DFT results

With WC, we obtain for FeNiAs in P6̄2m, #189 (remark: not the ground state) a magnetic moment of 0.5 μB/atom. With DFT-LDA, we obtain for ZnHgS2 in P3m1 (at 2 GPa) a volume of 21 Å³/atom.